crystal; method; remark; result
crystalline Ru3Pb gate on amorphous Al2O3, with 2 interfacial O atoms per nm²; r2SCAN; a learned potential made the glass; "Φm,vac (separated metal slab) 4.502 eV; work per unit area to separate the interface without relaxation 1.152 J/m²"
crystalline TiWN2 gate on amorphous ZrO2, with 2 interfacial O atoms per nm²; r2SCAN; a learned potential made the glass; "Φm,vac (separated metal slab) 4.613 eV; work per unit area to separate the interface without relaxation 3.612 J/m²"
crystalline MoTi on amorphous Al2O3 with 7 O/nm² between them; r2SCAN; a learned potential made the glass; "Φm,vac (separated metal slab) 4.802 eV; work per unit area to separate the interface without relaxation 2.374 J/m²"
crystalline Ti3Al gate on amorphous HfO2, with 4.5 interfacial O atoms per nm²; r2SCAN; a learned potential made the glass; "Φm,vac (separated metal slab) 4.162 eV; work per unit area to separate the interface without relaxation 4.011 J/m²"
InNi gate on amorphous ZrO2; r2SCAN; a learned potential made the glass; "Φm,vac (separated metal slab) 4.099 eV; work per unit area to separate the interface without relaxation 0.474 J/m²"
largely disordered AlCd gate on amorphous ZrO2, with 7 interfacial O atoms per nm²; r2SCAN; a learned potential made the glass; Φm,vac (separated metal slab) 5.147 eV
crystalline VC gate on amorphous ZrO2, with 7 interfacial O atoms per nm²; r2SCAN; a learned potential made the glass; Φm,vac (separated metal slab) 5.865 eV
crystalline Ti3HfN4 gate on amorphous HfSiO4; r2SCAN; a learned potential made the glass; "Φm,vac (separated metal slab) 2.644 eV; work per unit area to separate the interface without relaxation 1.215 J/m²"
Zn gate on amorphous Al2O3; r2SCAN; a learned potential made the glass; "Φm,vac (separated metal slab) 4.152 eV; work per unit area to separate the interface without relaxation 0.793 J/m²"
crystalline HfZrC2 on amorphous Al2O3 with 7 O/nm² between them; r2SCAN; a learned potential made the glass; Φm,vac (separated metal slab) 4.632 eV
crystalline MoWC2 gate on amorphous Al2O3, with 4.5 interfacial O atoms per nm²; r2SCAN; a learned potential made the glass; Φm,vac (separated metal slab) 5.282 eV
Al3Sr gate on amorphous HfO2; r2SCAN; a learned potential made the glass; "Φm,vac (separated metal slab) 2.658 eV; work per unit area to separate the interface without relaxation 1.723 J/m²"
crystalline Ag gate on amorphous ZrO2, with 4.5 interfacial O atoms per nm²; r2SCAN; a learned potential made the glass; "Φm,vac (separated metal slab) 6.098 eV; work per unit area to separate the interface without relaxation 2.947 J/m²"
Ru gate on amorphous Al2O3; r2SCAN; a learned potential made the glass; "Φm,vac (separated metal slab) 4.488 eV; work per unit area to separate the interface without relaxation 1.596 J/m²"
NiRu gate on amorphous ZrO2; r2SCAN; a learned potential made the glass; "Φm,vac (separated metal slab) 4.462 eV; work per unit area to separate the interface without relaxation 1.981 J/m²"
crystalline Nb3ZrC4 gate on amorphous ZrO2, with 7 interfacial O atoms per nm²; r2SCAN; a learned potential made the glass; Φm,vac (separated metal slab) 5.622 eV
crystalline Mo3TiC4 on amorphous Al2O3; r2SCAN; a learned potential made the glass; "Φm,vac (separated metal slab) 4.074 eV; work per unit area to separate the interface without relaxation 0.867 J/m²"
crystalline Cr3Hf on amorphous ZrO2 with 7 O/nm² between them; r2SCAN; a learned potential made the glass; "Φm,vac (separated metal slab) 4.044 eV; work per unit area to separate the interface without relaxation 3.161 J/m²"
crystalline W3AlN4 gate on amorphous ZrO2; r2SCAN; a learned potential made the glass; "Φm,vac (separated metal slab) 4.441 eV; work per unit area to separate the interface without relaxation 2.074 J/m²"
CaCo gate on amorphous HfO2; r2SCAN; a learned potential made the glass; "Φm,vac (separated metal slab) 2.791 eV; work per unit area to separate the interface without relaxation 2.396 J/m²"
crystalline AuPt gate on amorphous ZrO2, with 2 interfacial O atoms per nm²; r2SCAN; a learned potential made the glass; "Φm,vac (separated metal slab) 6.272 eV; work per unit area to separate the interface without relaxation 1.832 J/m²"
crystalline NbC gate on amorphous HfO2, with 2 interfacial O atoms per nm²; r2SCAN; a learned potential made the glass; "Φm,vac (separated metal slab) 5.479 eV; work per unit area to separate the interface without relaxation 3.143 J/m²"
crystalline MoW gate on amorphous ZrO2; r2SCAN; a learned potential made the glass; "Φm,vac (separated metal slab) 4.159 eV; work per unit area to separate the interface without relaxation 3.220 J/m²"
largely disordered Ir3La gate on amorphous HfO2, with 4.5 interfacial O atoms per nm²; r2SCAN; a learned potential made the glass; Φm,vac (separated metal slab) 3.076 eV